First-principles data

With rev-vdW-DF2, we obtain for CH₃ on Ru(0001) with 1.3 hfac nm⁻² preadsorbed (1.59 nm² cell, hfac: hexafluoroacetylacetonate) (remark: this method missed its lab check on clean surfaces; the clean surface's cell may differ in width) a change in adsorption energy relative to the clean surface (positive = weaker binding) of -0.07 eV.